Calculated properties

crystal; symmetry; method; result
Ni1 O13 Te6; R-3; r²SCAN+U; "electron effective mass for density of states calculations 11 m₀; electron effective density of states (Nc) at 300 K 8.9e+20 per cm³; energy of the next same-spin conduction band above the lowest conduction band 0.02 eV; effective mass of holes 4.8 m₀; hole density-of-states effective mass 9.3 m₀; Nv at 300 K 7.2e+20 per cm³"
Sb2 Sc1 Se6 Tl3; C2/m; r²SCAN + SOC; "SOC-induced valence-band spin splitting 0.00 meV; α (VB spin splitting) 0.00 eV Å; spin-orbit-induced spin splitting in the conduction band 0.00 meV; CB spin-splitting coefficient α 0.00 eV Å"
LuNiGe3; Cmmm; r2SCAN; "electric field gradient (EFG) Vzz at lutetium nuclei 2.99 ×10²¹ V/m²; EFG asymmetry (Lu) 0.71; Lu NQCC (absolute value) 252 MHz; highest Lu NQR frequency 51.2 MHz; electric field gradient (EFG) Vzz at nickel nuclei -3.04 ×10²¹ V/m²; EFG asymmetry (Ni) 0.25"
Y-Ni-In compound Y3NiIn5; P-62m; r2SCAN; "indium 5p occupation number per atom 2.3; occupied In 5p band centre relative to EF -2.78 eV"